First-principles data

According to AM05, Sc2SiTe (space group #166) ((10-10) biaxial strain, ε = -1%) has a density of states within about 0.2 eV of the Fermi level of 0.218 states/eV per atom, a mean Fermi velocity of 5.745 10⁵ m/s, an energy relative to the unstrained cell of 1.722 meV/atom and a mean in-plane stress, positive in tension of -1.263 GPa. At the r²SCAN level, HfPtZn (space group #63) shows an electron-phonon coupling constant λ of 0.606 and an electrons' mean free path at 300 K of 6.201 nm. According to r²SCAN, SrTi2Ir3 (space group P4/mmm) has a density of states within about 0.2 eV of the Fermi level of 0.558 states/eV per atom. At the SCAN+rVV10 level, LaBiO2Se (space group I4mm) shows an electron effective mass of 0.26 electron masses.